B2 FeRh [Pm-3m] by DFT (r2SCAN) => N(E) within ~0.2 eV of E_F 0.852 states/eV per atom, average Fermi velocity 3.240 10⁵ m/s, DOS spin polarization near E_F -82.29 %, maximum site-projected spin moment 3.379 Bohr magnetons; vs experiment: ordered moment 3.17 μB (CsCl type, for Fe, ferromagnetic state above 320 K, near-equiatomic)
KHg2 [Imma], +1.2% uniaxial strain along [100] by DFT (PBEsol) => N(E) within ~0.2 eV of E_F 0.528 states/eV per atom
tetragonal Ga2Ti2CeSb [P4mm, No. 99] by DFT (PBEsol) => N(E) within ~0.2 eV of E_F 1.658 states/eV per atom, DOS spin polarization near E_F 44.09 %, maximum site-projected spin moment 0.629 Bohr magnetons
HfSe2 [P63/mmc] by PBE+D3(BJ) (remark: doubtful) => N(E) within ~0.2 eV of E_F 0.160 states/eV per atom
orthorhombic PbGe7 [Pmm2, No. 25], under +3% shear between [100] and [010] by LAK => N(E) within ~0.2 eV of E_F 0.020 states/eV per atom
antifluorite dimagnesium stannide [Fm-3m, No. 225] by LAK => N(E) within ~0.2 eV of E_F 0.058 states/eV per atom
orthorhombic Ba2Si3Ge [Imm2, No. 44] by LDA+SOC => N(E) within ~0.2 eV of E_F 0.320 states/eV per atom
tetragonal FeSr2O2Br2 [I4/mmm, No. 139] by DFT-LDA => N(E) within ~0.2 eV of E_F 0.363 states/eV per atom, DOS spin polarization near E_F -79.56 %, maximum site-projected spin moment 3.177 Bohr magnetons
rhombohedral CoRuSi4 [R-3m, No. 166] by LAK => N(E) within ~0.2 eV of E_F 0.319 states/eV per atom
monoclinic SnPdCuAg [Pm, No. 6], under biaxial strain of +2.4% in the (100) plane by WC => N(E) within ~0.2 eV of E_F 0.375 states/eV per atom
HfSnTe4, sheet by PW91 (remark: doubtful) => N(E) within ~0.2 eV of E_F 0.322 states/eV per atom
tetragonal divanadium pentoxide [I4/mmm, No. 139] by AM05 => N(E) within ~0.2 eV of E_F 0.302 states/eV per atom